Simulation summary

Calculations on Ti3CaSr2O9 in Fmm2 with DFT (r2SCAN) yield a mean atomic volume of 11.7 Å³ per atom.
Calculations on C14H15N5O in P-1 with r²SCAN+rVV10 yield a mean atomic volume of 8.7 Å³ per atom.
Calculations on FeAg2F6 in C2/m with r²SCAN+U yield a mean atomic volume of 13.6 Å³ per atom.
With r²SCAN+rVV10, we obtain for La3Sb2Se in Fddd a mean atomic volume of 32.5 Å³ per atom.
Calculations on Zn4Pd4Ca3 in Immm with DFT (r2SCAN) yield a mean atomic volume of 20.1 Å³ per atom.
Calculations on PuTlSe2 in P63/mmc with r²SCAN+rVV10 yield a mean atomic volume of 29.9 Å³ per atom.
With r²SCAN+rVV10, we obtain for URb2S3 in C2/m a mean atomic volume of 29.6 Å³ per atom.
With DFT (r2SCAN), we obtain for Y2TiInN in P4/mmm a mean atomic volume of 20.1 Å³ per atom.
With r²SCAN+rVV10, we obtain for InKSiS4 in Cmcm a mean atomic volume of 26.7 Å³ per atom.
With r²SCAN+U, we obtain for PuCdPb2O6 in C2/m a mean atomic volume of 15.6 Å³ per atom.
Calculations on AlAu4Ag4 in I4/mmm with DFT (r2SCAN) yield a mean atomic volume of 17.1 Å³ per atom.
Calculations on AlTlCs2F6 in Fm-3m with DFT (r2SCAN) yield a mean atomic volume of 18.5 Å³ per atom.